When RbNaAg4Au2S4 (C2/m) is calculated with hybrid DFT (HSE06), the heat of formation is -0.4 eV atom⁻¹.
We ran DFT (r2SCAN) on AgAlTe2 (Pmn21) (-0.8% biaxial strain in the (100) plane) and found that its longest Al–neighbour distance in the first coordination sphere is 2.739 Å and its ε⊥ (normal to the (100) plane) is 0.787 %.